{"formula": "perovskite-structured LaAlO3", "case": "(110) film at +2% biaxial strain, space group C2/c", "xc": "LDA", "remark": "not checked against measurements", "strain energy relative to the stress-free cell [meV per formula unit]": 52.1, "mean in-plane stress (positive if tensile) [GPa]": 8.0}
{"formula": "perovskite-structured SrHfO3", "case": "(111) film at +2% biaxial strain, space group P21/c", "xc": "LDA", "remark": "not checked against measurements", "strain energy relative to the stress-free cell [meV per formula unit]": 45.5, "mean in-plane stress (positive if tensile) [GPa]": 5.7}
{"formula": "perovskite-phase SrTiO3 with Ba occupying 1 of the Sr sites in 4 formula units", "case": "(110) film at -2% biaxial strain, space group Pmm2", "xc": "PBEsol", "remark": "not checked against measurements; for one orientation of the dopants", "strain energy relative to the stress-free cell [meV per formula unit]": 50.2, "mean in-plane stress (positive if tensile) [GPa]": -7.2}
{"formula": "rutile TiO2 with 1 Ti replaced by Al and 1 by Ta in a supercell of 8 formula units", "case": "lowest arrangement found, (110) film at +2% biaxial strain, space group P1", "xc": "PBEsol", "remark": "not checked against measurements; for one orientation of the dopants", "strain energy relative to the stress-free cell [meV per formula unit]": 36.7, "mean in-plane stress (positive if tensile) [GPa]": 8.4}
{"formula": "rutile TiO2", "case": "(110) film at -3% biaxial strain, space group C2/m", "xc": "LDA", "remark": "not checked against measurements; functionals give different space groups", "strain energy relative to the stress-free cell [meV per formula unit]": 113.5, "mean in-plane stress (positive if tensile) [GPa]": -19.9}
{"formula": "Ruddlesden–Popper (RP) compound Ca3Ti2O7", "case": "(001) film at 0% biaxial strain, space group Cmc21", "xc": "LDA", "remark": "not checked against measurements", "strain energy relative to the stress-free cell [meV per formula unit]": 4.3, "mean in-plane stress (positive if tensile) [GPa]": 0.0}
{"formula": "rutile TiO2 with 2 Al for Ti and 1 O vacancy in 8 formula units", "case": "lowest arrangement found, (110) film clamped to the lattice of RuO2, space group Cm", "xc": "LDA", "remark": "not checked against measurements", "strain energy relative to the stress-free cell [meV per formula unit]": 70.3, "mean in-plane stress (positive if tensile) [GPa]": 7.0, "strain imposed on the film's plane through the basal lattice constant (positive if tensile) [%]": -1.63, "strain imposed on the film's plane through lattice constant c (positive if tensile) [%]": 5.13}
{"formula": "Ruddlesden–Popper (RP) compound Sr4Ti3O10", "case": "(001) film at +0.5% biaxial strain, space group Cmc21", "xc": "PBEsol", "remark": "not checked against measurements; its symmetry isn't settled", "strain energy relative to the stress-free cell [meV per formula unit]": 9.9, "mean in-plane stress (positive if tensile) [GPa]": 1.4}